First-principles data

## NiS2 (space group Pnnm), (100) surface, 13.6 Å film
PBEsol+DMFT results
largest local d moment surviving at long times in the paramagnet: 0.454 Bohr magnetons
largest instantaneous d-shell magnetic moment: 1.120 Bohr magnetons
quasiparticle mass enhancement 1/Z: 1.750

## TiNi<sub>5</sub>Cu<sub>2</sub> (space group I4/mmm, No. 139), (100) facet, d<sub>slab</sub> = 3.6 Å
GGA-PBEsol results
calculated bandgap energy: 0.00 eV